Calculated properties

Ta-Fe compound Ta5Fe (P4/mmm), (110) face, 4.5-Å-thick slab
functional: DFT-PBEsol
computed band gap: 0.0 eV

Au-Ag-Sn compound AuAg2Sn (I-4m2)
functional: DFT-HSE06
computed band gap: 0.0 eV